DFT results

| formula | case | method | remark | transition-state energy referenced to the vapor-phase reactant [eV] |
|---|---|---|---|---|
| reaction Ir(EtCp)(cod)* → Ir(cyclo[CCH2CH2CHCHCH2CH2CH])(EtCp)* + H* on Ir(211) precovered with 5.5 H per nm² | 1.82 nm² cell, cod: 1,5-cyclooctadiene | r²SCAN+rVV10//rev-vdW-DF2 | the same calculation in rev-vdW-DF2 missed its lab check on clean surfaces' barriers; the barrier may be far too high, as the path may not begin at the reactant's lowest pose; any barrier to entering the layer is left out | -3.06 |